Computed values

amorphous In-Ga-Zn oxide (In:Ga:Zn = 1:1:2), O atom (neighbours Zn at 2.02 Å (which has 4 O), In at 2.15 Å (5 O), In at 2.15 Å (6 O), In at 2.17 Å (5 O)), defect-free, quenched sample 2 by r²SCAN (remark: not checked against measurements; a learned potential made the glass) → initial-state O 1s core-level shift (CLS) from the mean O binding energy in the defect-free film 0.33 eV
non-crystalline In–Ga–Zn oxide with [In]:[Ga]:[Zn] = 2:1:1, O atom (bonded to 1 In, 1 Ga and 1 Zn at 1.81 to 2.09 Å), defect-free, quenched sample 2 by r²SCAN (remark: such values missed their lab check; a learned potential made the glass) → NQCC C_Q for ¹⁷O 5.86 MHz, electric field gradient asymmetry parameter 0.49
SiH3(NMe2) adsorbed on β-Si3N4(0001) with 6.0 NH2 and 6.0 NH per nm², coverage 0.67 per nm², intact by ωB97M-V//r2SCAN+rVV10 (remark: not checked against measurements) → electronic adsorption energy ΔE_ads, exothermic negative -0.42 eV
a-InGaZnO4, Ga atom (bonded to 4 O; 2.56 Å from the defect) at interstitial H (charge -1; as H on metal; nearest metals Zn at 1.6 Å, Zn at 1.8 Å, Ga at 2.6 Å, Zn at 2.7 Å and In at 3.2 Å) by r²SCAN (remark: such values missed their lab check; a learned potential made the glass; usually not the lowest form at this charge) → ⁷¹Ga NMR quadrupolar coupling parameter C_Q 12.2 MHz, electric field gradient asymmetry parameter 0.89
TiAl (P4/mmm, tetragonal), coherent twin boundary on (111), under 2% compressive biaxial strain in the plane by r²SCAN (remark: rough) → expansion normal to the fault plane -0.01 Å
1/2[1 -1 1](1 1 0) APB in ScAl (CsCl structure) by r²SCAN (remark: not checked against measurements) → antiphase boundary energy 0.381 J/m^2
(-111)-oriented monoclinic HfO2 after surface hydroxylation (2.3 × 10¹⁴ terminal and 2.3 × 10¹⁴ bridging OH groups/cm²), O atom (bonded to Mo, and to Hf of the surface) of intact adsorbed MoO2Cl2, coverage 0.76 per nm² by r2SCAN on r2SCAN+rVV10 geometries → net Bader charge of the oxygen atom in the ground state -0.94 e, Bader charge of O with the core hole (hole charge included) -0.63 e, gain in QTAIM electron population of the adsorbate due to the core hole (exaggerates the charge transfer) 0.29
Zr(NEtMe)4 adsorbed on Si(111), with one H on each top Si atom, coverage 0.65 per nm², intact by r2SCAN+rVV10 → adsorbate net charge from Bader analysis 0.00 e, adsorption-induced vacuum level shift -0.17 eV
hydrogen-terminated Si0.5Ge0.5(100) (2×1 reconstruction, one hydrogen atom at each end of every dimer), band of the bend of SiH bonded to three Ge (mixed with the bend of SiH bonded to two Ge and Si; 2 modes per cell) at the reacting site before the step Si-H* + Hf(NMe2)4 → Si-Hf(NMe2)3* + HNMe2, 1.2 nm² cell by GGA-PBEsol (remark: one random arrangement of the alloy) → intensity-weighted ⟨ν̃_harm⟩ 572 cm^-1
Al substituting for Hf paired with an O vacancy at the 180° domain wall on (010) in polar orthorhombic (Pca2₁) Hf0.5Zr0.5O2, with the tetragonal pattern kept and the polar layers in register, cations ordered in planes that alternate along c, charge +1, defect at (0, 0, 0) and (-0.25, -0.25, 0.25) of the non-polar parent's cell, 3-fold O site, one defect per 53 Å² of wall by LDA on r2SCAN+rVV10 geometries (remark: not checked against measurements; uncorrected for its images' field, which can attract the wall) → absolute energy difference between the two domains 0.077 eV
Si dangling orbital (•Si≡Ge2O) in the near-interface region of HfO2/SiO2 on (001)-oriented Si0.75Ge0.25 strained to the Si lattice, 0.4 Å into the Si0.75Ge0.25 from interface 4, the lower (001) face of Si0.75Ge0.25 against SiO2, total charge 0, reaction: Si-H + HF → Si-F + H2 by r²SCAN (remark: one path at one site in one model; the products have a lower arrangement; not checked against measurements) → energy of the final configuration relative to an isolated uncharged passivated centre and one HF molecule in vacuum -1.36 eV
amorphous SiO2 with 4.1 OH per nm², etch step (*O)3Si(OH) + HF(g) + HF(g) → (*O)3SiF + HF(g) + H2O(g) (HF replacing OH, with a second HF as the proton's relay), at a site where one Si atom starts bonded to O at 1.60, O at 1.63, O at 1.64, O at 1.64 Å, 1.45 nm² cell by r2SCAN+rVV10 (remark: one patch of a glass that a learned potential made; one site of one small amorphous model; the surface is metastable, as it has a lower form) → ΔZPE of activation from the adsorbed state -0.04 eV, zero-point correction to the apparent activation barrier, measured from the separated reactants 0.13 eV, zero-point vibrational energy correction to the coadsorption energy of both reactants before reaction 0.18 eV, ZPE correction to the reaction energy (separated reactants → separated products) 0.02 eV
RuAl (Pm-3m, cubic), free-standing 0.63 nm thick (110) film, 3 atomic layers, with 7.9 H atoms/nm² adsorbed in an ordered layer on the top face by r²SCAN (remark: magnetic here, unlike the bulk, perhaps spuriously) → adsorbate height h_H measured from the film's topmost atom 0.98 Å, shortest H–Ru adsorbate–substrate distance 1.82 Å, shortest H–Al adsorbate–substrate distance 2.05 Å
a-Al2O3 (7.2 OH/nm²), C atom (bonded to 3 H and C; one of 3 alike) of intact adsorbed tBuNH2, coverage 0.90 per nm² by r2SCAN+rVV10 (remark: one small patch, and a learned potential made the glass; the surface is metastable, as it has a lower form) → bond distance R(C–H) 1.09 Å, length of the C–C bond 1.52 Å, height z (z = 0 at the top heavy atom of the adsorbate-free surface) 0.8 Å
a-SiC:H with 42 at.% H (modeled as Si40C44H60), one H2O molecule, at one cell's bottleneck, centred 1.59 Å from the nearest atom of the undisturbed glass, closest contact H to H 1.77 Å, at the transition state by r2SCAN+rVV10 (remark: the glass is a bond-switching model; what the saddle joins is unconfirmed; the barrier is only a lower bound for its path; a lower path may be missing) → 7th highest harmonic vibrational wavenumber of the guest in the rigid glass 210 cm^-1
InGaZnO4 (space group R3m) doped with 3.1×10²¹ cm⁻³ Sb on 25% of the In sites, crystal with Ga and Zn in separate layers, periodic array of neutral dopants, at the undoped r2SCAN lattice, no spin-orbit coupling by r²SCAN (remark: not checked against measurements) → computed mean energy of the Sb s level in the gap (above the valence band edge) 1.60 eV, computed bottom of the Sb s level in the gap (above the valence band edge) 0.930 eV, computed top of the Sb s level in the gap (above the valence band edge) 1.85 eV, filling of the Sb s level in the gap 100 %, share on Sb of the Sb s level in the gap 32 %
chlorine–niobium neutral-atom pair in isolation, lowest electronic state found, classical scattering by the repulsive part of the potential, Nb striking Cl at rest, by laboratory energy by scalar-relativistic r2SCAN (remark: not checked against measurements) → −(1/N)(dE/dx)_n at E = 362 eV 578 eV Å², −(1/N)(dE/dx)_n at E = 1086 eV 1050 eV Å², −(1/N)(dE/dx)_n at E = 3621 eV 1750 eV Å², −(1/N)(dE/dx)_n at E = 10862 eV 2520 eV Å²
aqueous-phase germanium–silicon bond oxidation of Ge(SiH3)(OH)2-SiH3 (a model cluster for SiGe) with H2O2 as the oxidant and F⁻ present, 3 further explicit waters, etchant at 1 mol/L, its parts already together, multistep oxidation by B3LYP-D4/C-PCM (remark: this method missed its lab check; ωB97M-V's barriers for Ge and SiGe are far above those from measured etch rates) → G(top) − G(bottom) at 25 °C for the two points that set the ωB97M-V barrier 45.5 kJ mol⁻¹
amorphous In-Ga-Zn oxide (In:Ga:Zn = 3:1:2), O atom (bonded to 2 In and 1 Ga; to 3 In and 1 Ga without the defect; 2.53 Å from the defect) at an O vacancy (charge +2; the missing O was bonded to 3 In and 1 Ga; nearest metals Ga at 2.2 Å, In at 2.3 Å, In at 2.4 Å, In at 2.5 Å and Zn at 3.2 Å) by r²SCAN (remark: not checked against measurements; a learned potential made the glass; without the cell's charged background, about 0.2 eV higher per unit of positive charge; with the core hole its sign may differ) → initial-state O 1s core-level shift (CLS) from the mean O binding energy in the defect-free film 0.32 eV, O 1s BE shift (initial state only, same atom, defective minus pristine) 0.36 eV
gaseous ReS2, name: rhenium disulfide by r2SCAN-D4//ωB97X-D3(BJ) (remark: not checked against measurements; a ground state's spin is unsure) → adiabatic ionisation energy 8.38 eV
amorphous indium gallium oxide with an atomic In:Ga ratio of 1:5, Ga atom (bonded to 6 O; 3.66 Å from the defect) at an O vacancy holding one H (charge -1; as H on metal; the missing O was bonded to 1 In and 3 Ga; nearest metals Ga at 1.5 Å, Ga at 2.1 Å, Ga at 2.1 Å, In at 2.3 Å and In at 3.5 Å) by LAK on r2SCAN geometries (remark: such values missed their lab check; a learned potential made the glass; metals trap two of the electrons, and in HSE06 such forms are almost never as stable as charge +1) → ⁷¹Ga NMR quadrupolar coupling parameter C_Q -16.4 MHz
substrate-free film of 3 cation layers cut parallel to (0001) from a wurtzite-type GaN crystal (P63mc), 2×2 cell, with 3 × (F⁻ added on the positive face and H⁺ added on the negative face) per 35 Å² cell by r2SCAN+rVV10 (remark: not checked against measurements) → average cation Bader charge in cation layer 1 (counted from the positive polar surface) 1.76 e, average cation Bader charge in cation layer 2 (counted from the positive polar surface) 1.62 e, average cation Bader charge in cation layer 3 (counted from the positive polar surface) 1.63 e
reaction Rh(EtCp)(chd)* + O* → Rh(cyclo[CH2CHCHCHCHCH])(EtCp)* + OH* on Rh(111), chd: 1,3-cyclohexadiene by optB88-vdW//rev-vdW-DF2 (remark: this method puts whole depositions too far uphill) → reaction energy for separately adsorbed reactants and products -1.85 eV
aqueous-phase ligand exchange equilibrium [Ga(NH3)2(H2O)4]³⁺ + NH3 ⇄ [Ga(NH3)3(H2O)3]³⁺ + H2O by DLPNO-CCSD(T)/CBS//B3LYP-D4 plus ωB97M-V/SMD solvation with no outer waters (remark: the same calculation in ωB97M-V/SMD missed its lab check; the method's mean absolute error on like measurements is 9.5 log units) → lg K for complex formation at 25 °C 6.5
gaseous Nb(NMe2)2⁺, cation of: bis(dimethylamido)niobium by ωB97M-V//ωB97X-D3(BJ) → GS spin multiplicity 3
Si2N2O (Cmc21), interstitial H, charge 0, spin 1/2, about Cs symmetry, nucleus: Si with 1 O at 1.62 Å and 3 N at 1.72 to 1.73 Å, 2.87 Å from the atom with the most spin, mean of 2 alike by r2SCAN on HSE06 geometries (remark: this charge is never the stable one; the isotropic part lacks core polarization) → isotropic hyperfine interaction with the ²⁹Si nucleus -1.55 MHz, axial component b of the ²⁹Si hyperfine tensor (A∥ = a + 2b) -0.56 MHz
Mo(CH2CHCH2)4/N2O thermal ALD process for Mo on Mo(110), doses: 10 Pa for 2 s then 100 Pa for 10 s, with 5 s purges by a mean-field microkinetic model on optB88-vdW//rev-vdW-DF2 (worse than guessing on published processes) (remark: this model missed its lab check; the precursor already loosens a ligand as it lands; the model has no sink for the precursor's carbon, so any that stays limits growth; saturation is unsure, as dense layers rebuild the surface; no growth of Mo, with solid MoO2 favoured; that may be false, as this functional puts deposition too far uphill) → net Mo deposition per ALD cycle at 100 °C 0.00 atoms/nm², net Mo deposition per ALD cycle at 200 °C 0.00 atoms/nm², net Mo deposition per ALD cycle at 300 °C 0.00 atoms/nm²
amorphous WO3 with 4.1 × 10¹⁴ OH/cm² (model of W native oxide), reaction Ru(dmbd)(CO)3 → Ru(dmbd)(CO)2* + CO (Ru(dmbd)(CO)3 = tricarbonyl(2,3-dimethylbutadiene)ruthenium), 1.46 nm² cell, gas at 10 Pa by transition-state theory on r2SCAN+rVV10 (remark: this method missed its lab check on sticking probabilities; a lower path may exist; one patch of a glass that a learned potential made) → Arrhenius activation energy for reaction from the adsorbed state (250 °C) 1.58 eV, log10(ν / s⁻¹) of the reaction out of the adsorbed state at 250 °C 13.5, common logarithm of the forward reaction rate coefficient (per second, from the adsorbed state) at 250 °C -1.8, log10 of the reverse rate constant in s⁻¹ at 250 °C 11.3, log10 of the reaction probability per impingement at T = 250 °C -13.0
aqueous [AuBr4]⁻ ion, square planar, singlet by B3LYP-D4/C-PCM with 12 explicit outer waters → mean Au–Br bond distance 2.487 Å, number of H-bonds donated by the solute to the outer waters 0.00, count of accepted hydrogen bonds from outer-sphere water 4
otherwise H-covered Ge(110), band of the rock of SiH3 bonded to Si (2 modes per cell) at the reacting site after the step Si2H6(g) → Si2H5* + H* (at two bonded surface atoms (bare Ge and bare Ge)), 1.4 nm² cell by r2SCAN+rVV10 (remark: the product may have lower forms) → intensity-weighted ⟨ν̃_harm⟩ 498 cm^-1, harmonic wavenumber after deuteration (H → D) 371 cm^-1
Ni2Al3 (P-3m1, trigonal), titanium incorporated on the aluminum sublattice (Ti_Al), the 2d Al site by RPBE + defect scattering theory (remark: not checked against measurements) → average residual resistivity per at.% over crystal directions, dilute limit 14.8 μΩ cm per at.%
gas-phase dissociative electron attachment e⁻ + Ru(OMe) → Ru + OCH3⁻ by r2SCAN-D4//ωB97X-D3(BJ) (remark: not checked against measurements; an atom's spin-orbit lowering may be too small) → 0 K thermochemical limit for the reaction 1.42 eV